Computed values

[HSE06] O vacancy close to the interface of polar 4H-SiC surfaces with nitrided SiO₂, 0.9 Å into the amorphous SiO2 from interface 1, the Si face, (0001), of 4H-SiC against nitrided SiO2 (remark: one site in one model; this method missed its lab check): thermodynamic transition level ε(+2/0) relative to the 4H-SiC valence band maximum = 0.25 eV